- NaKO [F-43m]: SevenNet-0 (machine-learned potential) lowest optical phonon at the zone centre (negative if imaginary) 143.0 cm⁻¹
- 1T-NbSe2 [P-3m1], -3% biaxial strain in the (0001) plane, other dimensions held: rev-vdW-DF2 lowest optical phonon at the zone centre (negative if imaginary) 148.0 cm⁻¹
- Al2BN3 [No. 186]: GLLB-SC electron effective mass 0.37 electron masses
- In6ClBr5 [No. 12]: DFT (r2SCAN) (remark: doubtful) hole mass (harmonic mean over directions) 0.276 m_e